Computed values

Within DFT (r2SCAN), tetragonal AgPN2 [I-42d, #122] is found to have a r2SCAN electronic dielectric constant of 5.52.
orthorhombic Ag2BiO3 [Pnn2, #34] was studied in DFT (r2SCAN), where its r2SCAN electronic dielectric constant equals 8.47.
tetragonal LiPN2 [I-42d, #122] was studied in DFT (r2SCAN), where its r2SCAN electronic dielectric constant equals 3.99.
HgIn4P4S [R3m] was studied in DFT (r2SCAN), where its r2SCAN electronic dielectric constant equals 9.57.
Within DFT (r2SCAN), Ag2GeS3 [Cmc21] is found to have a r2SCAN electronic dielectric constant of 7.19.
rhombohedral Ba3Tm4O9 [R32, #155] was studied in DFT (r2SCAN), where its r2SCAN electronic dielectric constant equals 3.92.
Within DFT (r2SCAN), rhombohedral Sr6CdZr(BO3)6 [R-3, #148] is found to have a r2SCAN electronic dielectric constant of 3.14.
Within DFT (r2SCAN), BaSi2-type SrGe2 is found to have a r2SCAN electronic dielectric constant of 13.23.
SrAg2GeS4 [I222] was studied in DFT (r2SCAN), where its r2SCAN electronic dielectric constant equals 6.08.
Within DFT (r2SCAN), hexagonal CaCd4O5 [P-6m2, #187] is found to have a r2SCAN electronic dielectric constant of 5.01.
orthorhombic Mg2CdSe3 [Cmc2_1, #36] was studied in DFT (r2SCAN), where its r2SCAN electronic dielectric constant equals 4.80.
Within DFT (r2SCAN), zuktamrurite (FeP2) is found to have a r2SCAN electronic dielectric constant of 18.27.
Within DFT (r2SCAN), BeO [F-43m] is found to have a r2SCAN electronic dielectric constant of 2.96. When BeO (P63mc) is measured, the electronic permittivity is 2.9 (square of refractive index).
monoclinic NaCaBe2(BO3)2F [Cc, #9] was studied in DFT (r2SCAN), where its r2SCAN electronic dielectric constant equals 2.55.
orthorhombic Sc2SnO5 [Amm2, #38] was studied in DFT (r2SCAN), where its r2SCAN electronic dielectric constant equals 3.87.
cubic ordered Mg0.75Zn0.25Se [P-43m, #215] was studied in DFT (r2SCAN), where its r2SCAN electronic dielectric constant equals 4.70.
Within DFT (r2SCAN), Mg2GeO4 [C2/m] is found to have a r2SCAN electronic dielectric constant of 3.14.
orthorhombic LaBO3 [Pnma, #62] was studied in DFT (r2SCAN), where its r2SCAN electronic dielectric constant equals 3.61.
orthorhombic BaZnOS [Cmcm, #63] was studied in DFT (r2SCAN), where its r2SCAN electronic dielectric constant equals 4.75.
triclinic Tl2Te3O7 [P-1, #2] was studied in DFT (r2SCAN), where its r2SCAN electronic dielectric constant equals 4.70.
Within DFT (r2SCAN), monoclinic Li2In2SiS6 [Cc, #9] is found to have a r2SCAN electronic dielectric constant of 4.79.
tetragonal RaSrTi2O6 [P4/mmm, #123] was studied in DFT (r2SCAN), where its r2SCAN electronic dielectric constant equals 5.92.
rhombohedral Cs3(CO3)F [R-3c, #167] was studied in DFT (r2SCAN), where its r2SCAN electronic dielectric constant equals 2.48.
rhombohedral ScInF6 [R-3, #148] was studied in DFT (r2SCAN), where its r2SCAN electronic dielectric constant equals 2.17.